Simulation summary

According to r2SCAN+rVV10, ZrSnPtS6 (No. 8) has a volume of 21 Å³/atom.

At the DFT (r2SCAN) level, the (110) surface of ZrNiGe half-Heusler (10.3 Å film) shows a surface energy of 2.3 J/m2.

According to hybrid DFT (HSE06), Pt substituting for Ag in BaPdAg (P-6m2) (1 in 12) has a density of states within about 0.4 eV of the Fermi level of 0.283 states/eV per atom.

At the DFT (PBEsol) level, the (110) surface of Hf3MoRu2 (No. 123) (9.1 Å film) shows a work function of 4.4 eV.

At the DFT (PBEsol) level, a neutral Si-on-Ti antisite in HfTiMoSi6 (P2) (36-atom cell) shows a density of states within about 0.4 eV of the Fermi level of 0.327 states/eV per atom.

According to hybrid DFT (HSE06), the (010) surface of Hf2Co4Ga3 (No. 12) (8.6 Å film) (remark: doubtful: it includes the strain energy of another functional's geometry) has a surface energy of 1.6 J/m2.

At the DFT (PBEsol) level, MgCd2STe2 (Immm) shows a volume of 24 Å³/atom.

According to r2SCAN-L, the (100) surface of YNiZn3 (No. 11) (12.1 Å film) has a density of states within about 0.2 eV of the Fermi level of 0.614 states/eV per atom.

At the HISS level, the (11-20) surface of Cd3Zn2Se2Te3 (No. 160) (6.5 Å film) shows an ionization energy of 6.2 eV.

At the BEEF-vdW level, neutral cobalt on the aluminum site (next to 6 Al, 4 Co, 2 Ni and 2 Rh) in RhCo2Ni3Al6 (No. 38) (24-atom cell) shows a density of states within about 0.4 eV of the Fermi level of 0.588 states/eV per atom, a spin polarisation near the Fermi level of -20.07 %, a net spin moment of the cell of 4.52 μB and a largest spin moment on one atom of 1.694 μB.

According to HISS+SOC, the (001) surface of TaNb2 (I4/mmm) (19.7 Å film) has a calculated band gap of 0.0 eV.

According to r2SCAN+rVV10, niobium replacing palladium in delafossite PdCoO2 (1 in 7) has a density of states within about 0.4 eV of the Fermi level of 0.239 states/eV per atom.